Computed values

1. β-Si<sub>3</sub>N<sub>4</sub> [P6<sub>3</sub>/m, no. 176], Ge atom occupying a Si lattice site next to interstitial O (Ge<sub>Si</sub>–O<sub>i</sub>), q = 0: r²SCAN Q_N (Bader, single atom at r = 2.8 Å from the defect centre) -2.32 e, N QTAIM charge (single atom, 2.9 Å from the defect centre, lower-valued of 2 site types there) -2.32 e, Bader charge of one N atom 2.9 Å from the defect center (higher value of the 2 types at that distance) -2.09 e, average partial charge from Bader analysis of 2 nitrogen atoms 3.5 Å away from the defect center -2.33 e, Q_Si (Bader, single atom at r = 3.8 Å from the defect centre) 3.11 e, Q_N (Bader, single atom at r = 3.9 Å from the defect centre) -2.31 e